DFT results

mBEEF predicts that AgNi2Ga [P4/mmm] has an E_form of -0.11 eV atom⁻¹.
DFT-PBEsol gives Nb2AlC [R-3m] an E_form of -0.49 eV atom⁻¹.
optB88-vdW predicts that I-Cu2WS4 has an E_form of -0.58 eV atom⁻¹.
DFT-PBEsol gives La2PbTiO6 [R-3] an E_form of -2.90 eV atom⁻¹.
BEEF-vdW predicts that Mo3WO12 [P1] has an E_form of -2.02 eV atom⁻¹.
PET-MAD-S 1.6+D3(BJ) (machine-learned potential) gives Cs2SrPb2Se2S2 [C2/m] an E_form of -1.35 eV atom⁻¹.
MACE-MPA-0 (machine-learned potential) predicts that SrNiSn3 [I4mm] has an E_form of -0.44 eV atom⁻¹.
DFT (LDA) predicts that Hg3CdS2Se2 [Cmm2] has an E_form of -0.32 eV atom⁻¹.
AM05 gives MgZn5Se4Te2 [P31m] an E_form of -0.58 eV atom⁻¹.
RPA@r²SCAN gives TaCu3 [Pm-3m] an E_form of 0.37 eV atom⁻¹.
r²SCAN+SOC gives BaPtZn2Si [I4mm] an E_form of -0.53 eV atom⁻¹.
DFT (LDA) predicts that AuBS2 [P21] has an E_form of -0.23 eV atom⁻¹.
MS-PBEl gives SrRhCoP2 [I-4m2] an E_form of -0.81 eV atom⁻¹.
PET-MAD-S 1.6 (machine-learned potential) gives Nb4InC2P [P-6m2] an E_form of -0.75 eV atom⁻¹.
DFT-PBEsol predicts that BeZnCd2Se4 [P-42m] has an E_form of -0.61 eV atom⁻¹.
MACE-MPA-0 (machine-learned potential) gives Mg2PdAuAl [C2/c] an E_form of -0.58 eV atom⁻¹.
r²SCAN+D4 predicts that Fr2AgSbBr2Cl4 [I4/mmm] has an E_form of -1.49 eV atom⁻¹.
PET-MAD-S 1.6 (machine-learned potential) gives Nb5Pt [C2/m] an E_form of -0.24 eV atom⁻¹.
DFT-HSE06 gives W2Ru3Pt3 [P-6m2] an E_form of -0.21 eV atom⁻¹.
DFT-PBEsol gives Au3BiS4 [I-42m] an E_form of 0.05 eV atom⁻¹.
DFT-r2SCAN gives Cd3Au2Zn [P4/mmm] an E_form of -0.12 eV atom⁻¹.
OFR2 predicts that Y2PdTe [R3m] has an E_form of -1.12 eV atom⁻¹.
DFT-PBEsol gives ZrWN [Imma] an E_form of -0.78 eV atom⁻¹.
DFT-HSE06 predicts that Cd5ZnSe4Te2 [Cm] has an E_form of -0.71 eV atom⁻¹.